DFT results

- alpha-quartz SiO2 [P3221], vacancy of O next to a vacancy of Si, net spin 0 μB at charge +2 and 1 μB at charge +1, in a metastable form at charge +1: HISS (remark: one charge is never the lowest (negative U); such values missed their lab check) E_rel (q = +2, from the q = +1 geometry) 2.16 eV, HR factor, q = +2, starting at the q = +1 geometry 56, effective mode energy in charge state +2, one-dimensional +2/+1 configuration coordinate 34 meV, E_rel (q = +1, from the q = +2 geometry) 2.94 eV, HR factor, q = +1, starting at the q = +2 geometry 56, effective mode energy in charge state +1, one-dimensional +2/+1 configuration coordinate 49 meV
- wurtzite GaN [P63mc], Ru on Ga's site, net spin 1 μB at charge 0 and 2 μB at charge -1, in a metastable form at charge -1: r2SCAN meta-GGA (remark: one charge would lose its carrier to a band; such values missed their lab check) E_rel (q = 0, from the q = -1 geometry) 0.57 eV, HR factor, q = 0, starting at the q = -1 geometry 16, effective mode energy in charge state 0, one-dimensional 0/-1 configuration coordinate 30 meV, E_rel (q = -1, from the q = 0 geometry) 0.52 eV, HR factor, q = -1, starting at the q = 0 geometry 15, effective mode energy in charge state -1, one-dimensional 0/-1 configuration coordinate 29 meV
- indium gallium zinc oxide InGaZnO4 [No. 10], missing O atom, cation-ordered structure, O site coordinated by 3 In + 1 Zn, average distance 2.12 Å, total magnetic moment 1 μB for q = +1 and 0 μB for q = 0, metastable configuration for q = 0: r2SCAN meta-GGA (remark: one charge is never the lowest (negative U); such values missed their lab check) E_rel (q = +1, from the q = 0 geometry) 1.07 eV, E_rel (q = 0, from the q = +1 geometry) 0.76 eV
- HfO2 [Pca21], vacancy of O, on the O site with 4 Hf neighbours at a mean 2.18 Å, net spin 0 μB at charge +2 and 1 μB at charge +1, in a metastable form at charge +1: r2SCAN meta-GGA (remark: such values missed their lab check) E_rel (q = +2, from the q = +1 geometry) 1.32 eV, HR factor, q = +2, starting at the q = +1 geometry 61, effective mode energy in charge state +2, one-dimensional +2/+1 configuration coordinate 18 meV, E_rel (q = +1, from the q = +2 geometry) 1.38 eV, HR factor, q = +1, starting at the q = +2 geometry 57, effective mode energy in charge state +1, one-dimensional +2/+1 configuration coordinate 20 meV
- beta-Si3N4, Pd replacing Si, spin state with total moment 2 μB for defect charge 0 and 3 μB for defect charge -1: r2SCAN meta-GGA (remark: the spin is unsure; a lower electronic state was found; such values missed their lab check) E_rel (q = 0, from the q = -1 geometry) 0.57 eV, HR factor, q = 0, starting at the q = -1 geometry 14, effective mode energy in charge state 0, one-dimensional 0/-1 configuration coordinate 29 meV, E_rel (q = -1, from the q = 0 geometry) 0.73 eV, HR factor, q = -1, starting at the q = 0 geometry 18, effective mode energy in charge state -1, one-dimensional 0/-1 configuration coordinate 31 meV
- beta-Ga2O3, Fe replacing Ga, Ga site surrounded by 6 O atoms averaging 2.00 Å away, m_tot(q = 0) = 5 μB, m_tot(q = -1) = 4 μB: HSE06 hybrid DFT (remark: this level is far from its measurements; such values missed their lab check) E_rel (q = 0, from the q = -1 geometry) 0.97 eV, HR factor, q = 0, starting at the q = -1 geometry 16, effective mode energy in charge state 0, one-dimensional 0/-1 configuration coordinate 55 meV, E_rel (q = -1, from the q = 0 geometry) 0.93 eV, HR factor, q = -1, starting at the q = 0 geometry 16, effective mode energy in charge state -1, one-dimensional 0/-1 configuration coordinate 50 meV
- 4H-SiC, vanadium replacing Si, at a cubic (k) Si lattice site, total spin moment 1 μB in the 0 charge state and 2 μB in the -1 charge state: DD-r²SCAN (remark: such values missed their lab check) E_rel (q = 0, from the q = -1 geometry) 0.38 eV, HR factor, q = 0, starting at the q = -1 geometry 4.3, effective mode energy in charge state 0, one-dimensional 0/-1 configuration coordinate 82 meV, E_rel (q = -1, from the q = 0 geometry) 0.38 eV, HR factor, q = -1, starting at the q = 0 geometry 4.4, effective mode energy in charge state -1, one-dimensional 0/-1 configuration coordinate 81 meV
- c-Si, C–vacancy pair, spin state with total moment 1 μB for defect charge +1 and 0 μB for defect charge 0: HISS (remark: the spin is unsure; may be a broken-symmetry spin state; such values missed their lab check) E_rel (q = +1, from the q = 0 geometry) 0.21 eV, HR factor, q = +1, starting at the q = 0 geometry 15, effective mode energy in charge state +1, one-dimensional +1/0 configuration coordinate 14 meV, E_rel (q = 0, from the q = +1 geometry) 0.13 eV, HR factor, q = 0, starting at the q = +1 geometry 9.1, effective mode energy in charge state 0, one-dimensional +1/0 configuration coordinate 15 meV
- monoclinic ZrO2, Te replacing O, O site surrounded by 3 Zr atoms averaging 2.09 Å away, m_tot(q = 0) = 0 μB, m_tot(q = -1) = 1 μB: r2SCAN meta-GGA (remark: from an extrapolated curve; such values missed their lab check) E_rel (q = -1, from the q = 0 geometry) 0.50 eV, HR factor, q = -1, starting at the q = 0 geometry 11